Computed values

With scattering in proportion to the density of states in r²SCAN, we obtain for cubic Tl2SnCl6 (space group Fm-3m) (temperature: 600, doping: 21) a Seebeck coefficient with 10²¹ holes per cm³ at 600 K, with scattering in proportion to the density of states of 186 μV/K. With scattering in proportion to the density of states in r²SCAN with spin-orbit coupling, we obtain for RbK2P (space group Fm-3m) (temperature: 600, doping: 21) a Seebeck coefficient with 10²¹ holes per cm³ at 600 K, with scattering in proportion to the density of states of 208 μV/K. With scattering in proportion to the density of states in r²SCAN, we obtain for cubic RbK2As (space group Fm-3m) (temperature: 600, doping: 21) a Seebeck coefficient with 10²¹ holes per cm³ at 600 K, with scattering in proportion to the density of states of 232 μV/K. With scattering in proportion to the density of states in r²SCAN with spin-orbit coupling, we obtain for rhombohedral SrSiH6 (space group R-3m) (temperature: 600, doping: 21) a Seebeck coefficient with 10²¹ holes per cm³ at 600 K, with scattering in proportion to the density of states of 204 μV/K.